Calculations on the In_Si–S_Si pair in Si-I (charge 0, spin 1/2, about C3v symmetry, nucleus: S with 3 Si at 2.38 to 2.39 Å and 1 In at 2.69 Å, part of the defect, 2.38 Å from the atom with the most spin) with PBEsol on HSE06 geometries (remark: probably depends on the cell's size; the isotropic part lacks core polarization) yield an isotropic hyperfine parameter a for ³³S of 191 MHz and a dipolar part T of the ³³S hyperfine tensor (A∥ = A_iso + 2T) of 1.22 MHz.